Simulation summary

trigonal KCdZn2(BO3)2F in No. 163
functional: r2SCAN
valence-band hole effective mass within the ab plane: 2.5 m_e
hole effective mass along [001]: 37 m_e

rhombohedral cesium magnesium zinc chloride (Cs2MgZnCl6) in No. 166
functional: r2SCAN+rVV10
valence-band hole effective mass within the ab plane: 2.8 m_e
hole effective mass along [001]: 5.3 m_e

monoclinic bismuth indium selenide (BiIn3Se6) in No. 11
functional: r2SCAN+rVV10
hole effective mass at 14° from the a axis: 1.1 m_e
hole effective mass along the b axis: 1.9 m_e
effective mass of holes at 14° to the ab-plane normal: 2.7 m_e

monoclinic silver plutonium fluoride (AgPuF5) in No. 15
functional: r2SCAN
mh* at 15° from [10−1]: 6.6 m_e
hole effective mass along the b axis: 12 m_e
[101] hole mass: 18 m_e

trigonal rubidium calcium tin chloride (Rb3Ca2SnCl9) in No. 164
functional: r2SCAN+rVV10
valence-band hole effective mass within the ab plane: 4.6 m_e
hole effective mass along [001]: 39 m_e

K2PuF7 in C2/c
functional: r2SCAN
mh* (3° from a*): 39 m_e

Cs2InSb in Amm2
functional: r2SCAN+rVV10
hole effective mass along [001]: 1.1 m_e
hole effective mass along the b axis: 1.7 m_e
hole effective mass along a: 1.7 m_e

trigonal magnesium mercury nickel fluoride (MgHgNiF6) in No. 163
functional: r2SCAN+U
valence-band hole effective mass within the ab plane: 11 m_e
hole effective mass along [001]: 5.3 m_e

triclinic AgBrF5 in No. 2
functional: r2SCAN+rVV10
[101] hole mass: 0.71 m_e
hole mass 5° off the (010) normal: 9.7 m_e
mh* at 16° from [10−1]: 23 m_e

triclinic C22H18Cl2N2Pd in No. 2
functional: r2SCAN+rVV10
mh* at 15° from [1−11]: 10 m_e
effective mass of holes at 12° to the b-axis: 27 m_e
mh* at 27° from [10−1]: 39 m_e

monoclinic CsCrO3(OH) in No. 14
functional: r2SCAN
hole effective mass at 8° from the a axis: 27 m_e

triclinic AgInCr2O8·2H2O in No. 2
functional: r2SCAN
mh* at 28° from [110]: 10 m_e
effective mass of holes at 14° to the b-axis: 17 m_e
effective mass of holes at 16° to the ab-plane normal: 27 m_e

RbAu2PS4 in I222
functional: r2SCAN+rVV10
hole effective mass along the b axis: 0.41 m_e
hole effective mass along [001]: 0.54 m_e
hole effective mass along a: 1.8 m_e

monoclinic cadmium palladium fluoride (Cd2PdF8) in No. 12
functional: r2SCAN
mh* at 18° from [101]: 2.6 m_e
mh* at 22° from [10−1]: 5.6 m_e
hole effective mass along the b axis: 17 m_e

monoclinic Yb5O4(SeO3)2Cl3 in No. 12
functional: r2SCAN
hole effective mass along the b axis: 1.4 m_e
hole effective mass along a: 34 m_e

K3SeF7 in P4/mbm
functional: r2SCAN
valence-band hole effective mass within the ab plane: 37 m_e
hole effective mass along [001]: 3.0 m_e

KNa2PS4 in I-42m
functional: r2SCAN+rVV10
valence-band hole effective mass within the ab plane: 2.2 m_e
hole effective mass along [001]: 1.6 m_e

orthorhombic rubidium magnesium chromium fluoride (RbMgCrF6) in No. 74
functional: r2SCAN+U
hole effective mass along the b axis: 4.2 m_e

CsKPbO3 in Cmcm
functional: r2SCAN
hole effective mass along [001]: 0.90 m_e
hole effective mass along a: 30 m_e

trigonal yttrium aluminum tungsten oxide (YAlWO6) in No. 163
functional: r2SCAN
valence-band hole effective mass within the ab plane: 4.6 m_e
hole effective mass along [001]: 1.8 m_e

monoclinic yttrium bismuth oxide (YBiO3) in No. 12
functional: r2SCAN
hole mass 3° off the c-axis: 1.9 m_e
hole effective mass along the b axis: 1.9 m_e
mh* (3° from a*): 8.6 m_e

trigonal silver copper fluoride (AgCuF6) in No. 149
functional: r2SCAN
valence-band hole effective mass within the ab plane: 1.9 m_e
hole effective mass along [001]: 1.7 m_e

tetragonal ordered Hf0.5Ti0.5O2 in No. 88
functional: r2SCAN
valence-band hole effective mass within the ab plane: 1.9 m_e
hole effective mass along [001]: 3.6 m_e

monoclinic lithium palladium indium oxide (Li3PdIn2O6) in No. 12
functional: r2SCAN
hole effective mass along the b axis: 4.0 m_e
effective mass of holes at 18° to the ab-plane normal: 5.0 m_e
hole effective mass at 18° from the a axis: 17 m_e